Simulation summary

hexagonal ordered Co2Si0.25Ge0.75 (space group P-6m2, #187), at p = 2.5 GPa / r²SCAN / calculated band gap 0.00 eV
orthorhombic strontium dichloride (space group Pnnm, #58) / HSE06@PBE / calculated band gap 6.72 eV [experiment: SrCl2 (Fm-3m): band gap = 7.5 eV]
trigonal ordered Cd0.5Zn0.5S (space group P3m1, #156) / HSE / calculated band gap 2.52 eV
orthorhombic magnesium silicon nitride (space group Pna21, #33) / HSE03 / calculated band gap 5.26 eV [experiment: band gap = 5.6 eV (X-ray emission and absorption)]
rhombohedral bismuth indium gallium oxide BiIn2GaO6 (space group R3, #146) / vdW-DF-cx / calculated band gap 1.96 eV
SnZrSSe3 (space group Pm), on the lattice of SnPtSSe3 / rev-vdW-DF2 / calculated band gap 0.00 eV
SnP2S6, sheet, +1% biaxial strain in its plane / GGA-PBE / calculated band gap 1.35 eV
InGa3Te4 (space group P3m1) / PBE+D4 / calculated band gap 0.18 eV